First-principles data

Hf3SnSe5Te3 in P3m1; r2SCAN+rVV10; min. optical phonon freq. at Γ (imag. as negative) 12.72 cm-1
SrSF₆ in C2/m; PBEsol; min. optical phonon freq. at Γ (imag. as negative) -116.6 cm-1; mean electronic dielectric constant ε∞ 2.369; directionally averaged long-wavelength refractive index 1.539
AuSn₂ in R3̄m, under +0.75% shear between [112̄0] and [0001]; optB88-vdW; min. optical phonon freq. at Γ (imag. as negative) 82.56 cm-1
B2 NiMn in Pm3̄m, ε_[111] = +4.5%, uniaxial; PBEsol; min. optical phonon freq. at Γ (imag. as negative) 219.6 cm-1
Ti₆C in P3̄1m; PET-OMAD-S (machine-learned potential); min. optical phonon freq. at Γ (imag. as negative) 149.6 cm-1
Ag₂ZnPbS₄ in I4̄; PBEsol; min. optical phonon freq. at Γ (imag. as negative) 33.90 cm-1; direction-averaged lattice contribution to the thermal conductivity at 300 K 1.410 W/(m K); κL (⊥ c, 300 K) 1.439 W/(m K); κL,c(300 K) 1.354 W/(m K); κl,avg (300 K, no isotope scattering) 1.414 W/(m K)
BSe in R-3m; r2SCAN+D3(BJ); min. optical phonon freq. at Γ (imag. as negative) 132.8 cm-1; direction-averaged lattice contribution to the thermal conductivity at 300 K 76.31 W/(m K); κL (⊥ c, 300 K) 112.5 W/(m K); κl,avg (300 K, no isotope scattering) 160.6 W/(m K)
HfCoGe₂ in P4/nmm, biaxially strained by +3% in the (110) plane; HSE06; min. optical phonon freq. at Γ (imag. as negative) 84.53 cm-1